Calculations on Ga4Al2PSb2As3 (space group P1) with HSE06 yield a computed band gap of 1.26 eV. Calculations on the (001) surface plane of ZrTa₄C₅ (zirconium tantalum carbide) (space group No. 139) (11.2 Å film) with HSE06 yield a computed band gap of 0.00 eV.